Calculated properties

## C2H6CsNO4S2 (space group P21/c)
r2SCAN+rVV10 results
magnitude of the N quadrupole coupling constant: 4.15 MHz
highest pure quadrupole resonance frequency of nitrogen: 3.79 MHz